Computed values

## HfNbSiO6 (Imm2), on the lattice of HfNbTiO6
PBEsol results
computed E_gap: 0.00 eV